crystal	space group	system	functional	remark	initial shear modulus [GPa]
intermetallic PtAl2	Fm-3m	fluorite-type structure, in shear on (111) along [1-10], other stresses relaxed	r2SCAN meta-GGA	-	40
zirconium silicide (ZrSi2)	Cmcm	C49 structure, axes c < a < b, in shear on (100) along [001], other stresses relaxed	r2SCAN meta-GGA	-	125
tantalum nitride (TaN)	P-62m	ε-phase structure, in shear on (01-10) along [2-1-10], other stresses relaxed	r2SCAN meta-GGA	-	173
Os	P63/mmc	in shear on (0001) along [2-1-10], other stresses relaxed	r2SCAN meta-GGA	-	277
aluminum phosphide (AlP)	F-43m	in shear on (111) along [-1-12], other stresses relaxed	r2SCAN meta-GGA	-	42
VN	Fm-3m	in shear on (110) along [1-10], other stresses relaxed	r2SCAN meta-GGA	in r2SCAN the structure is unstable, or nearly so, even before it's strained	237